Calculations on Re interstitial impurity inside a free-standing trigonal-prismatic (2H) MoS$_2$ monolayer with r2SCAN+rVV10 (remark: the same atoms are lower as another defect; not checked against measurements) yield a binding energy of the free neutral atom to the sheet (positive if bound) of 2.71 eV.
Calculations on an O atom (bonded to 3 Ga at 1.82 to 1.95 Å) (the higher in coupling of 2 such) in amorphous Ga2O3 (defect-free, quenched sample 8) with r²SCAN (remark: such values missed their lab check; a learned potential made the glass) yield a ¹⁷O quadrupole coupling constant (C_Q) of 5.56 MHz and an asymmetry parameter of the nuclear quadrupole interaction of 0.52.
Calculations on a Ga atom (bonded to 5 O; 3.51 Å from the defect) at interstitial H (charge -1; as H on metal; nearest metals Ga at 1.7 Å, In at 1.9 Å, In at 2.3 Å, Zn at 3.2 Å and Ga at 3.5 Å) in amorphous InGaZnO_x (In/Ga/Zn molar ratio 3/1/2) with HSE06 on r2SCAN geometries (remark: such values missed their lab check; a learned potential made the glass; usually not the lowest form at this charge; the sign means little, as η is near 1) yield a ⁷¹Ga NMR quadrupolar coupling parameter C_Q of -8.3 MHz.
Calculations on S on O's site next to Sn on Hf's site in monoclinic HfO2 [P21/c] (charge +2, on the O site with 3 Hf at 2.04 to 2.14 Å, atom: S with 1 O at 1.72 Å and 4 Hf at 2.48 to 3.30 Å, part of the defect) with HSE06 ΔSCF on r2SCAN geometries (remark: such values missed their lab check, which had only other elements) yield a S 2p XPS chemical shift vs. S on the O site (q = 0) of 3.22 eV.
With r2SCAN+rVV10, we obtain for a surface As atom (bonded to 3 Ga, and to C of the adsorbate; 0.5 Å below the adsorbate-free surface's top heavy atom) beside intact adsorbed hexafluorobutadiene on GaAs(110) (clean surface) (coverage 0.74 per nm²) a length of the shortest arsenic–gallium bond of 2.44 Å, a longest As–Ga bond length of 2.49 Å and a distance from surface As to the bonded C atom of the adsorbate of 2.00 Å.
Calculations on an O atom (bonded to 3 In and 1 Ga; 2.82 Å from the defect) at an O vacancy holding one H (charge -1; as H on metal; the missing O was bonded to 2 In and 1 Ga; nearest metals In at 1.9 Å, In at 2.0 Å, Ga at 2.8 Å, In at 3.4 Å and In at 3.4 Å) in a-In-Ga-O (cation ratio In:Ga = 2:1) with LAK on r2SCAN geometries (remark: such values missed their lab check; a learned potential made the glass; it may ionize in a larger cell; metals trap two of the electrons, and in HSE06 such forms are almost never as stable as charge +1; includes a lasting rearrangement of the glass) yield a ¹⁷O quadrupole coupling constant (C_Q) of 2.64 MHz.
Calculations on the recoil ejection of O from the surface of α-quartz SiO2(10-10) with 7.6 vicinal silanols per nm² (kick along the outward normal to the O atom, which has 2 O-Si bonds to the surface and lies 1.12 Å below the highest atom, 1.31 nm² cell at 0 K) with r²SCAN (remark: not checked against measurements) yield a rigid dissociation energy for loss of neutral O (no atoms relaxed) of 9.49 eV.
With transition-state theory with Eckart tunneling on r2SCAN-D4//ωB97X-D3(BJ), we obtain for the gas-phase proton-transfer reaction Al(CH$_3$)$_2$Cl + CH$_3$SH → Al(CH$_3$S)(CH$_3$)Cl + CH$_4$ (remark: the same calculation in ωB97M-V missed its lab check on rates) a log₁₀[k$_∞$(100 °C)/(cm³ molec⁻¹ s⁻¹)] of -14.5, a log₁₀[k$_∞$(200 °C)/(cm³ molec⁻¹ s⁻¹)] of -14.5, a log₁₀[k$_∞$(300 °C)/(cm³ molec⁻¹ s⁻¹)] of -14.4 and a log₁₀[k$_∞$(400 °C)/(cm³ molec⁻¹ s⁻¹)] of -14.4.
Calculations on Mg on Al's site next to interstitial H in alpha-Al2O3 [R-3c] (net spin 2 μB at charge +2 and 1 μB at charge +1) with HISS (remark: it has rearranged away from the named sites; one charge is never the lowest (negative U); such values missed their lab check) yield a vertical PL energy, conduction band electron captured by the defect at q = +2 of 6.75 eV and an optical ionization energy (vertical) for hole detrapping from charge +2 of 2.70 eV.
With RPBE, we obtain for helium interstitial at an ⟨a⟩ edge dislocation with (0001) glide plane in hexagonal cobalt (Co) [P6$_3$/mmc, hexagonal] (Burgers vector 1/3⟨11-20⟩, line along ⟨1-100⟩, glide plane (0001), one defect per 8.7 Å of line) (remark: the same calculation in r2SCAN missed its lab check in other metals) a segregation energy to the dislocation, sign chosen so that positive means attraction of 0.87 eV.
Calculations on Hf at the In position neighboring an interstitial F atom in bixbyite indium oxide (charge +1, spin 1/2, on the In site with 6 O at a mean 2.19 Å, about C1 symmetry, nucleus: In with 6 O at 2.11 to 2.34 Å, 2.34 Å from the atom with the most spin) with r2SCAN on HSE06 geometries (remark: a lower, rearranged state exists; the isotropic part lacks core polarization) yield an isotropic hyperfine coupling constant a$_{iso}$ for ¹¹⁵In of -40.2 MHz and an axial component of the ¹¹⁵In hyperfine tensor, (A∥ − a$_{iso}$)/2 of -1.31 MHz.
Calculations on Ba on Mg's site in rutile MgF2 [P42/mnm] with DD-RSH-CAM (remark: a further charge may be stable) yield a highest stable charge state of 1 e and a lower limit of the stable charge states of 0.00 e.
Calculations on Li at the Zn position neighboring an interstitial F atom in monoclinic IGZO (InGaZnO$_4$) [P2/m, monoclinic] (Ga and Zn ordered in rows, charge -1, spin 1/2, about C1 symmetry, nucleus: O with 2 Ga at 1.82 to 2.14 Å and 1 Zn at 2.12 Å, with the most spin) with HSE yield a l = 1 component of the spin population in the atom's PAW sphere of 0.593 electrons.
With RPBE//rev-vdW-DF2, we obtain for HI* + O* → OH* + I* on an Si/Ti-terminated Ti$_5$Si$_3$(0001) slab (remark: not checked against measurements; the program warned about an electronic state; an adsorbed atom has sunk below the surface) a ΔE$_{rxn}$ (species adsorbed separately) of -1.30 eV.
Calculations on an O vacancy with added H and NH2 near the interface of SiO2 on Si(001) (model 2) (0.8 Å into the Si from interface 1) with HSE (remark: one site in one model; shallow levels aren't counted; a lower structure may be missing) yield a thermodynamically stable charge state with the Fermi level at the Si valence band maximum of 2 e and a defect charge state with the Fermi level at the Si conduction band edge of 0.00 e.
Calculations on the reaction Te (adatom) + Si (top layer) → Te (top layer) + Si (adatom) (incorporation of an adatom) on clean strained-Si (001) surface (2×1, +3.0% in-plane strain) (2.51 nm² cell) with RPBE//r2SCAN+rVV10 (remark: not checked against measurements; includes a rearrangement of the surface) yield a reaction energy for incorporation (negative = exothermic) of 0.57 eV.